{"compound": "AlSe", "space_group": "P-6m2", "method": "G0W0 with spin-orbit coupling", "calculated band gap [eV]": 2.5}
{"compound": "Sc2Ir6B", "space_group": "No. 225", "system": "(3 1 1)-oriented surface", "method": "r²SCAN", "work function [eV]": 4.5}
{"compound": "Np2Ni3Si5", "space_group": "No. 72", "method": "r²SCAN", "ratio of the second-greatest to the greatest of the three principal plasma energies": 0.87, "share of sunlight that a flat surface absorbs [%]": 47, "transmittance of daylight through a film 10 nm thick [%]": 25, "plasmonic quality −ε1/ε2 at 633 nm": 0.00, "reflectance at 633 nm [%]": 50, "contrast of the reflectance between polarisations at 633 nm [points]": 3}
{"compound": "Mg2HgS3", "space_group": "No. 43", "method": "r2SCAN+rVV10", "lowest optical vibration at Γ [cm⁻¹]": 28, "highest vibration at Γ, with the longitudinal shift [cm⁻¹]": 410, "mean frequency of the polar vibrations [cm⁻¹]": 99}